DFT results

- barium calcium indium oxide BaCa2In6O12 (space group P-6, No. 174), hole-type charge carriers: r2SCAN+SOC (remark: The holes are so heavy that they may hop rather than move in bands, which the calculation assumes) Seebeck coefficient at 900 K (doping 1e+18 per cm³) 891 μV/K, Seebeck coefficient at 900 K (doping 1e+19 per cm³) 693 μV/K, Seebeck coefficient at 900 K (doping 1e+20 per cm³) 494 μV/K, Seebeck coefficient at 900 K (doping 1e+21 per cm³) 298 μV/K
- Cu2HgSnTeSe3 (space group Cm, No. 8): r2SCAN+rVV10 rms displacement along one axis at 298 K (Cu) 0.146 Å, rms displacement along one axis at 298 K (Hg) 0.162 Å, rms displacement along one axis at 298 K (Sn) 0.112 Å, rms displacement along one axis at 298 K (Te) 0.117 Å, rms displacement along one axis at 298 K (Se) 0.118 Å
- TlBe2(BO3)F2 (space group R32): DFT (r2SCAN) highest polar longitudinal frequency 1384 cm-1
- NiAs-type PtSb: DFT (r2SCAN) phonon-limited resistivity at 300 K 18.0 μΩ cm
- lead zirconium oxide PbZrO3 (space group R-3, No. 148): hybrid DFT (HSE06) electronic permittivity 4.54, refractive index 2.13, birefringence 0.103, reflectance below the gap 0.131, electronic polarisability 10.6 Å³ per formula unit; vs measured: PbZrO3 (Pbam): electronic permittivity = 4.8, refractive index = 2.2 (at 589 nm, greatest principal value)
- hafnium telluride Hf5Te4 (space group I4/m, No. 87), temperature: 600 K: DFT (r2SCAN) frequency below which heat is carried in 100 nm grains (50%) 47 cm-1, frequency below which heat is carried in 100 nm grains (90%) 114 cm-1
- cadmium arsenide CdAs2 (space group I4122, No. 98), electrons as charge carriers: HSE06+SOC Seebeck coefficient at 600 K (doping 1e+18 per cm³) -456 μV/K, Seebeck coefficient at 600 K (doping 1e+19 per cm³) -265 μV/K, Seebeck coefficient at 600 K (doping 1e+20 per cm³) -109 μV/K
- strontium magnesium antimonide Sr2MgSb2 (space group Cmc21, No. 36): r2SCAN and r2SCAN+rVV10 static dielectric constant 14.2
- luzonite-type In0.25Ga0.75P (space group P-43m, No. 215), temperature: 600 K: DFT (r2SCAN) lattice thermal conductivity 24 W/(m K), isotopically pure lattice thermal conductivity 25 W/(m K), lattice thermal conductivity in 100 nm grains 8.7 W/(m K), lattice thermal diffusivity 13 mm²/s, isochoric heat capacity 1.86 MJ/(m³ K), heat capacity weighted anharmonic linewidth percent of frequency 1.1
- strontium manganese tin oxide Sr2MnSn2O8 (space group C2/m, No. 12): hybrid DFT (HSE06) electronic permittivity 3.79, refractive index 1.95, birefringence 0.227, reflectance below the gap 0.103, electronic polarisability 20.9 Å³ per formula unit
- strontium magnesium germanide SrMgGe (space group Pnma, No. 62): DFT (r2SCAN) mean on site force constant (Sr) 66 N/m, mean on site force constant (Mg) 65 N/m, mean on site force constant (Ge) 76 N/m
- yttrium molybdenum boride YMoB4 (space group Pbam, No. 55): DFT (r2SCAN) vibrational free energy (50 K) 89 meV/atom, vibrational free energy (100 K) 88 meV/atom, vibrational free energy (200 K) 83 meV/atom, vibrational free energy (298 K) 73 meV/atom, vibrational free energy (600 K) 10 meV/atom, vibrational free energy (1000 K) -127 meV/atom